According to PBEsol, Cd8S5Te3 (P3m1) has a bulk elastic modulus of 51 GPa.

At the PBEsol level, Ag2 Cl6 Pb1 Sr1 (R-3, rhombohedral) (-0.75% strain applied along the [1-100] axis) shows a lowest zone-center optical phonon frequency (negative if imaginary) of 36.09 cm^-1.

In experiments on unstrained C (diamond, Fd-3m), the highest zone-centre phonon is 1332 cm⁻¹ (single crystal, T2g, Raman). According to r²SCAN+rVV10, rhombohedral graphite (C) (R-3m, rhombohedral) (+2% strain applied along the [11-20] axis) (remark: without LO-TO splitting) has a highest optical phonon frequency at Γ of 1561 cm^-1.

At the r²SCAN level, Sc2NiAg (Fm-3m) shows a D(E) averaged from about 0.2 eV below to about 0.2 eV above E_F of 0.721 states/eV per atom and an average Fermi velocity of 5.120 10⁵ m/s.

According to BEEF-vdW, Cr2 N1 Ni1 Pt1 (P4/mmm, tetragonal) (remark: doubtful) has a max. Γ phonon freq. (computed cell) of 639.3 cm^-1.

According to PET-OMat-S (machine-learned potential), Hf1 Lu2 N3 (P-3m1, trigonal) has a volume per atom of 12.7 Å^3/atom.

According to PET-OMat-S (machine-learned potential), NiAu2CuSn2 (Immm) has a volume per atom of 18.2 Å^3/atom.

At the PBEsol+SOC level, F3 Fr1 K2 (P-3m1, trigonal) shows an average electron effective mass of 0.41 m₀.

According to r²SCAN, Cd2 Pb3 Se1 Te4 (R-3m, rhombohedral) has a lowest zone-center optical phonon frequency (negative if imaginary) of 18.32 cm^-1.

At the GAM level, Al2 As1 P1 (P2_1/m, monoclinic) (remark: without LO-TO splitting) shows a highest optical phonon frequency at Γ of 420 cm^-1.

At the HSE03 level, Au1 In1 Ni1 Pd1 (Pmmm, orthorhombic) ((001) biaxial strain, ε_∥ = -3%, ε_⊥ = 0) shows a theoretical VBM–CBM gap of 0.00 eV.

According to r²SCAN, Mo2 Si3 Ti1 (Amm2, orthorhombic) (-1.5% strain applied along the [010] axis) has a lowest zone-center optical phonon frequency (negative if imaginary) of 112.8 cm^-1.